Computed values

Crystal, Symmetry, Theory, Remark, Enthalpy of mixing ΔH_mix from the Pm-3m end members Fe3W and Ni3W [meV/atom]
Fe-Ni-W compound FeNi2W, #123, MACE-MPA-0 (machine-learned potential), doubtful: the cell and its end members may not have kept one structure, -91.82